{"formula": "ScTe5", "sg": "Cmcm", "xc": "r2SCAN+rVV10", "depth of a free layer's highest filled level below the vacuum's [eV]": 5.29, "step in the vacuum level across a free layer [eV]": 0.00, "calculated excess of a free layer's band gap over the crystal's [eV]": 0.00, "net moment of a free layer [μB per nm²]": 0}